DFT results

formula & symmetry & theory & remark & D(E) averaged from about 0.4 eV below to about 0.4 eV above EF [states/eV per atom] \\
\hline
ordered Mo0.5W0.5Co2 & P-6m2 & r²SCAN & doubtful: the average over energy may be far from the value at the Fermi level itself, and can even change the other way & 1.414 \\
HfZr3Se8 & R-3m & GGA-PBE & - & 0.436 \\